Computed values

- ordered spinel Li<sub>2</sub>MgMn<sub>3</sub>O<sub>8</sub>: HSE06 calculated band gap 3.81 eV
- CeNiSi [I4<sub>1</sub>md, #109]: r²SCAN mean Bader basin volume V<sub>Bader</sub> of Ce 20.1 Å³, mean Bader basin volume V<sub>Bader</sub> of Ni 17.0 Å³, mean Bader basin volume V<sub>Bader</sub> of Si 19.5 Å³
- Nb6SnTe [Pm-3]: r²SCAN cell volume per atom 18.4 Å^3/atom
- WNiPt<sub>3</sub> [C2/c, #15]: r²SCAN magnetic moment 0.00 μB/atom
- WO<sub>2</sub>IBr [Cc, #9]: r2SCAN+rVV10 electron effective mass m* 0.45 m₀
- PbIrBr<sub>6</sub> [C2/m, #12]: r2SCAN+rVV10 unscreened Drude plasma energy 1.40 eV, lowest principal unscreened plasma frequency 0.59 eV, lowest volume plasmon energy E<sub>p</sub> 0.91 eV, transparency bandwidth above the plasmon resonance 0.05 eV, solar absorptance of an opaque sample 82 %, visible transmittance T<sub>vis</sub> at a film thickness of 10 nm 84 %
- TiSnSe<sub>3</sub> [Pnma, #62]: r2SCAN+rVV10 mean Bader charge on titanium atoms 1.73 e, mean Bader charge on tin atoms 0.94 e, mean Bader charge on selenium atoms -0.89 e
- Co<sub>3</sub>O<sub>2</sub>F<sub>4</sub> [P-1, #2]: r2SCAN+U hole effective mass along a direction 21° from [1−1−1] 6.1 m₀, hole effective mass along a direction 18° from [11−1] 9.5 m₀, hole effective mass along a direction 21° from [111] 19 m₀
- Cs<sub>4</sub>SnO<sub>4</sub> [P2<sub>1</sub>/c, #14]: r2SCAN+rVV10 single-crystal elastic constant C46 0.0 GPa
- Hg<sub>3</sub>TeCl<sub>4</sub> [Pbca, #61]: r2SCAN+rVV10 mean Bader charge on mercury atoms 0.62 e, mean Bader charge on tellurium atoms 0.28 e, mean Bader charge on chlorine atoms -0.54 e
- Rb<sub>2</sub>LiGaF<sub>6</sub> [R-3m, #166]: r²SCAN electron effective mass m* 0.61 m₀
- CeNpN<sub>2</sub>Te [I4mm, #107]: r2SCAN shifted to the HSE06 gap ordinary refractive index at 589 nm 3.49, index of refraction for c-polarized light (589 nm) 3.25
- CaCoNp<sub>2</sub>N<sub>4</sub> [Cmcm, #63]: HSE06 calculated E<sub>g</sub>^dir 0.17 eV
- BaSrCo<sub>2</sub>O<sub>6</sub> [P-6m2, #187]: r2SCAN+U opposite-spin valence band edge below the VBM 0.25 eV, conduction band edge splitting ΔE<sub>c</sub> between spin channels 0.29 eV
- Y2FeSn6 [Cmmm]: r²SCAN magnetic moment 0.00 μB/atom
- HfPt<sub>4</sub>Al<sub>3</sub> [R-3m, #166]: r²SCAN mean Bader charge on hafnium atoms 1.93 e, mean Bader charge on platinum atoms -2.10 e, mean Bader charge on aluminum atoms 2.16 e